Calculated properties

r²SCAN ΔSCF on r²SCAN+rVV10 geometries run on a-SiO₂ with F coverage of 4.1 nm⁻², C atom (bonded to 3 H and N; one of 2 alike) of intact adsorbed 1,3-dimethylimidazol-2-ylidene, coverage 0.69 per nm² (remark: its lab check passed, but had no case like this; one small patch, and a learned potential made the glass; the surface is metastable, as it has a lower form) finished: E_B(C 1s) (adsorbate-free surface E_vac = 0, calibrated to one experimental line) = 292.32 eV
PBE0-D3(BJ) on r²SCAN+rVV10 geometries run on amorphous phase of GeO₂, reaction Ge-O + NH3 → Ge-NH2 + H-O of one molecule with one Ge-O bond, at one 1.76 Å bond picked as typical, with the attacked Ge bonded to O at 1.74, O at 1.75, O at 1.76 and O at 1.77 Å, and the leaving O to 2 Ge at an angle of 126° to the bond (remark: a learned potential made the glass; the highest of 2 saddles; the attacked bond doesn't fully break; a higher saddle may lie on the way) finished: computed HOMO–LUMO gap of the transition-state cell at Γ = 4.21 eV
PBEsol ΔSCF on r²SCAN+rVV10 geometries run on fluorinated anatase TiO2(101), with 5.2 terminal F and 5.2 bridging F per nm², C atom (bonded to 3 H and C; C-C 1.49 Å) of intact adsorbed acetylacetone (enol), coverage 0.86 per nm² (remark: its lab check passed, but had no case like this; a bond of the surface opens) finished: E_B(C 1s) (adsorbate-free surface E_vac = 0, calibrated to one experimental line) = 291.43 eV
RPBE on r²SCAN geometries run on NbSi₂ (niobium disilicide) in P6₂22, substitutional potassium on the silicon site (KSi), rich limits set by the pure elements or spontaneous vacancies, ignoring other compounds (remark: not checked against measurements) finished: K impurity formation energy in the Nb-rich limit, referenced to bulk K = 5.67 eV, K impurity formation energy in the Si-rich limit, referenced to bulk K = 6.46 eV